formula  symmetry  theory  bulk modulus from hydrostatic compression [GPa]
PbPtF6  R-3m  r²SCAN, under hydrostatic pressure  67
RbCu3O2  P-3m1  r²SCAN, under hydrostatic pressure  19
α-Zr2N2S  -  r²SCAN+rVV10, under hydrostatic pressure  172
KPaO3  Pm-3m  r²SCAN, under hydrostatic pressure  144